Compound & Space group & System & Functional & Remark & Result \\
\hline
wurtzite-type AlN with gadolinium substituted on 16.7% of the cation sites & - & stress-free, one quasi-random Al40Gd8N48 cell, lowest unconstrained path found for polarization reversal in 48 formula units & r²SCAN+rVV10 & 4f levels left out & volume per cation site (at the transition state) 23.36 Å³; c/a ratio (at the transition state) 1.588; calculated band gap (at the transition state) 3.31 eV \\
free-standing (211) slab of antipolar orthorhombic (Pbca) HfO2 with 5 cation layers & - & indexed on a 10.0 × 5.2 × 5.0 Å cell, at -1.5% biaxial strain, bare & r²SCAN+rVV10 & this method missed its lab check & change from the bulk in the spacing between cation layers 1 and 2 (counted from the surface, mean of both faces) 0.5 %; change from the bulk in the spacing between cation layers 2 and 3 (counted from the surface, mean of both faces) 0.2 % \\
amorphous WO3 with 4.1 OH/nm² (model of the native oxide on W) & - & tricarbonyl(trimethylenemethane)ruthenium adsorbed, 1.46 nm² cell & r²SCAN+rVV10 & not checked against measurements; one patch of a glass that a learned potential made & molecular adsorption energy (negative if bound) -0.72 eV \\
gaseous W(NtBu)2(NMe2) & - & name: bis(tert-butylimido)(dimethylamido)tungsten & binary-encounter-Bethe (BEB) theory on Hartree-Fock orbitals with an ωB97M-V threshold & not checked against measurements; Hartree-Fock's electronic state may differ from DFT's & total electron-impact ionization cross section at 8 eV 0.116 Å²; total electron-impact ionization cross section at 10 eV 0.490 Å²; total electron-impact ionization cross section at 12 eV 1.64 Å²; total electron-impact ionization cross section at 15 eV 4.58 Å²; total electron-impact ionization cross section at 20 eV 12.5 Å²; total electron-impact ionization cross section at 30 eV 24.4 Å² \\
wurtzite Al0.67Sc0.33N co-doped with Ca (2.08% of cation sites) and Si (2.08% of cation sites) & - & stress-free, one quasi-random Al30Sc16SiCaN48 cell & r²SCAN+rVV10 & - & mean Bader charge of Al 2.49 e; mean Bader charge of Sc 1.88 e; mean Bader charge of Ca 1.41 e; mean Bader charge of Si 3.13 e; mean Bader charge of N -2.28 e \\
Ru(0001), with a quarter layer of O in hcp hollows (2×2) & - & surface Ru atom (bonded to 9 Ru, and to N of the adsorbate; 1.2 Å below the adsorbate-free surface's top heavy atom) beside the adsorbed product of the step N2H4 → NHNH2* + H* (N2H4 dissociates at a bond to H), coverage 0.99 per nm² & r²SCAN on r²SCAN+rVV10 geometries & the product may have lower forms & Bader charge of Ru (ground state) 0.14 e; Bader charge of Ru (with the core hole, counting its charge) -0.17 e \\
β-Si3N4 & - & oxygen–phosphorus defect pair (ON–PSi), charge +1, spin 1/2, on the N site with 3 Si at a mean 1.73 Å, about Cs symmetry, nucleus: P with 3 N at 1.65 to 1.66 Å, part of the defect and with the most spin & DD-PBE0 on HSE06 geometries & this charge is never the stable one; the isotropic part lacks core polarization & isotropic ³¹P hyperfine coupling a 2041 MHz; axial ³¹P hyperfine coupling b (A∥ = a + 2b) 178 MHz \\
monoclinic ZrO2 & - & sulfur incorporated on the oxygen sublattice (SO), on the O site with 3 Zr neighbours at a mean 2.09 Å, net spin 0 μB at charge 0 and 1 μB at charge -1 & DFT-HSE06 & from an extrapolated curve; such barriers missed their lab check, and real ones can be far lower & classical capture barrier from the configuration-coordinate curves (electron capture at charge 0) 0.08 eV; Marcus capture barrier (electron capture at charge 0) 0.10 eV \\
amorphous-phase InGaZnO4 & - & Zn atom (bonded to 4 O; 3.14 Å from the defect) at interstitial H (charge -1; as a hydroxyl; nearest metals Zn at 2.5 Å, Ga at 2.7 Å, Zn at 2.7 Å, In at 2.8 Å and Zn at 2.8 Å) & LAK on r²SCAN geometries & such values missed their lab check; a learned potential made the glass; metals trap two of the electrons, and in HSE06 such forms are almost never as stable as charge +1; includes a lasting rearrangement of the glass & quadrupole coupling C_Q of ⁶⁷Zn 19.8 MHz \\
clean (110) surface of molybdenum & - & reaction [C6H5N]H* + Mo(NMe2)4 → [C6H5N]Mo(NMe2)3* + HNMe2 (Mo(NMe2)4 = tetrakis(dimethylamido)molybdenum) at a full inhibitor layer of aniline (bound by aniline → C6H6N* + ½ H2; 2.6 per nm²), 1.54 nm² cell, gas at 10 Pa & transition-state theory on optB88-vdW//r²SCAN+rVV10 & not checked against measurements; with estimated vibrations & Arrhenius activation energy of the reaction from the adsorbed state (250 °C) 1.58 eV; log10 of the rate constant of the reaction from the adsorbed state in s⁻¹ (250 °C) -5.8; log10 of the reverse rate constant in s⁻¹ (250 °C) 1.6; log10 of the reaction probability per collision (250 °C) -16.9 \\
gas-phase dissociative ionization e⁻ + FeCpEt(CO) → FeCp(CO)⁺ + C2H5 + 2 e⁻ & - & - & PBE0-D3(BJ)//ωB97X-D3(BJ) & not checked against measurements; a ground state's spin is unsure & thermochemical threshold energy at 0 K 8.51 eV \\
the gas-phase reaction InMe(NMe2)2 → In(NMe2)2 + Me & - & - & ωB97M(2)//PBE0-D3(BJ) & not checked against measurements & bond dissociation enthalpy at 298 K 269.4 kJ/mol \\
the reaction CHNH* → CH* + NH* on Al/Co-terminated CoAl(110) & - & - & optB88-vdW//rev-vdW-DF2 & not checked against measurements & reaction energy (each species adsorbed separately) -0.27 eV \\
gaseous Zr(NEtMe)4 & - & name: tetrakis(ethylmethylamido)zirconium (TEMAZ) & ωB97M-V//ωB97X-D3(BJ) & not checked against measurements & vertical ionization energy 7.36 eV; adiabatic ionization energy 6.69 eV \\
wurtzite ZnO & - & iron incorporated on the zinc sublattice (FeZn), charge +1, 5 unpaired electrons, no free-carrier scattering, 1e20 defects/cm³ & r²SCAN + T-matrix and Boltzmann transport & this method missed its lab check on dopants that give free carriers; the defect's scattering is probably a little low; leaves out scattering by the defect's spin or reorientation & mean phonon-defect scattering rate (1.5 THz) 0.28 ns⁻¹; mean phonon-defect scattering rate (2 THz) 0.94 ns⁻¹; mean phonon-defect scattering rate (3 THz) 9.9 ns⁻¹; mean phonon-defect scattering rate (4 THz) 17 ns⁻¹ \\
O interstitial in an amorphous In-Ga mixed oxide (In:Ga = 2:1 by moles of metal) & - & at a site where it rests at charge 0 as a peroxide ion, with O bonded to Ga at 1.86 Å, In at 2.17 Å, and O bonded to In at 2.22 Å, In at 2.52 Å & DFT-r2SCAN & a learned potential made the glass; not checked against measurements, and a related check on crystals missed; a single hole may be bound too weakly; one site in one model; includes a lasting rearrangement of the glass; a lower form of another sort isn't counted; the holes would rather be in the valence band & transition level below conduction band (-1/-2) 1.38 eV; transition level above valence band (-1/-2) -0.03 eV \\
an isolated pair of neutral Ca and Te atoms & - & lowest electronic state found, classical scattering by the repulsive part of the potential, by centre-of-mass energy & scalar-relativistic PBE0 & not checked against measurements & momentum-transfer cross section (at 100 eV) 4.94 Å²; momentum-transfer cross section (at 300 eV) 2.91 Å²; momentum-transfer cross section (at 1000 eV) 1.45 Å²; momentum-transfer cross section (at 3000 eV) 0.722 Å² \\
HfAl & Cmcm & randomly placed Al atoms on Hf sites, 6.2 per 100 lattice sites, or 12% of the Hf sites & DFT-PBEsol & - & density 8.51 g/cm³; volume change from the perfect crystal with as many sites (uncertain by 0.5 points or more) -1.5 % \\
CuAu-ordered Ga0.5Al0.5As & P-4m2 & indium incorporated on the gallium sublattice (InGa), an ordered alloy & DD-RSH-CAM & - & distance from the In atom to its nearest neighbour, As (charge 0) 2.59 Å; displacement of the In atom from the lattice site (charge 0) 0.01 Å \\
isolated system of one neutral chlorine atom and one neutral mercury atom & - & lowest electronic state found, spin-unrestricted & scalar-relativistic r²SCAN & - & net number of unpaired spins (2.2 Å apart) 1 \\
distorted cubic TaN(100) without adsorbates & - & surface Ta atom (bonded to 5 N, and to N of the adsorbate; 0.4 Å below the adsorbate-free surface's top heavy atom; one of 2 alike) beside intact adsorbed HfCp(NMe2)3, coverage 0.65 per nm² & PBEsol ΔSCF on r²SCAN+rVV10 geometries & its lab check passed, but had no case like this; the thin slab distorts; the surface is metastable, as it has a lower form; the slab is probably too thin, so it may be 0.4 eV off; a bond of the surface opens & core-level Ta 4f7/2 binding-energy shift (relative to the substrate's own line) -0.24 eV \\
Al3NiY & Pnma & r2SCAN structure, axes b < a < c & r²SCAN + Boltzmann transport with a constant mean free path & this method missed its lab check; so anisotropic that a polycrystal's value can lie far from the mean & apparent carrier density from the size of the mean Hall coefficient at 295 K 2.16 ×10²² cm⁻³; Hall mobility at 295 K per nm of mean free path 1.51 cm²/(V s) \\
gas-phase reaction TaH3Cp2 → TaH3Cp + Cp & - & - & r²SCAN+rVV10//PBE0-D3(BJ) & not checked against measurements & reaction enthalpy at 298 K 454.8 kJ/mol \\
a free-standing (110) film of 4 cation layers cut from rutile (P42/mnm) TiO2 & - & 2×1 cell, with 2 HCl taken up on each face per 38 Å² cell & PBEsol on r²SCAN+rVV10 geometries & not checked against measurements & surface energy (mean of both faces, relative to the crystal and free HCl at 0 K) -0.20 J/m2; energy change from the bare film (per HCl taken up, negative if favorable) -0.870 eV \\
α-cristobalite SiO2(101) surface with 4.9 single silanol groups per nm² & - & O atom (in Cl3H2HfO3Zr; bonded to H and Hf; accepting an H bond from O) of the adsorbed product of the step Hf-O-H* + ZrCl4 → Hf-O-ZrCl3* + HCl (earlier: HfCl4 binds at O-H and loses Cl as HCl, then H2O replaces the grafted group's Cl with OH, releasing HCl (three times)), coverage 0.61 per nm² & r²SCAN+rVV10 & the product may have lower forms & bond length O-H 0.96 Å; bond length O-Hf 1.96 Å; hydrogen-bond length from H to its acceptor (accepted from O) 1.88 Å; height above the adsorbate-free surface's top heavy atom 1.6 Å \\
monoclinic P21/c ZrO2 co-doped with Gd (12.5%) and Ta (12.5%) on the cation sublattice & - & stress-free, one quasi-random Zr24Gd4Ta4O64 cell & r²SCAN+rVV10 & - & effective coordination number of Gd 6.7; mean bond length of Gd 2.279 Å; effective coordination number of Zr 6.7; mean bond length of Zr 2.145 Å; effective coordination number of Ta 6.5; mean bond length of Ta 2.045 Å \\
zinc-blende InP & F-43m & interstitial sodium (Na_i), with the pure elements as reservoirs & rev-vdW-DF2 with HSE06 band edges & a lower state may be missing; not checked against measurements & formation energy with Fermi level in mid gap 0.17 eV; most stable charge with Fermi level in mid gap 1 e \\
C-type Dy2O3 & - & interstitial silicon (Si_i) & DFT-HSE06 & - & distance from the Si atom to its nearest neighbour, O (charge +4) 1.63 Å; distance from the Si atom to its nearest neighbour, O (charge +2) 1.71 Å; distance from the Si atom to its nearest neighbour, O (charge 0) 1.73 Å \\
polar orthorhombic (Pca21) HfO2 with Al on 6.25% of the cation sites and compensating vacancies on 1.56% of the O sites & - & clamped to the polar phase's (001) plane at -2% biaxial strain, in its own lowest orientation, one quasi-random Hf30Al2O63 cell & DFT (LDA) & not checked against measurements & shortest edge of the pseudocubic cell 4.859 Å; middle edge of the pseudocubic cell 5.063 Å; longest edge of the pseudocubic cell 5.183 Å \\
gaseous TaHF3 & - & name: trifluorohydridotantalum & ωB97M-V//ωB97X-D3(BJ) & - & Ta 5d share of the extra electron's orbital in the relaxed anion 66 %; Ta 6s share of the extra electron's orbital in the relaxed anion 30 %; root-mean-square radius of the extra electron's orbital in the relaxed anion 1.6 Å \\
perovskite SrHfO3 with 2 La for Sr and 1 Sr vacancy in 8 formula units & - & lowest arrangement found, stress-free, space group Pm, pseudocubic axes a ≤ b ≤ c & DFT-PBEsol & not checked against measurements; includes local shifts around the defects & mean polar displacement of Hf along a 0.000 Å; mean polar displacement of Hf along b 0.010 Å; mean polar displacement of Hf along c 0.010 Å; ionic polarization from formal charges 3.5 μC/cm² \\
amorphous In-Ga mixed oxide with a molar In-to-Ga ratio of 1:1 & - & O atom (bonded to 2 In and 1 Ga; 3.23 Å from the defect) at an O vacancy (charge +2; the missing O was bonded to 2 In and 1 Ga; nearest metals In at 2.2 Å, In at 2.2 Å, Ga at 2.3 Å, Ga at 3.5 Å and Ga at 3.5 Å) & DFT-r2SCAN & such values missed their lab check; a learned potential made the glass & quadrupole coupling C_Q of ¹⁷O 4.60 MHz; field-gradient asymmetry η 0.38 \\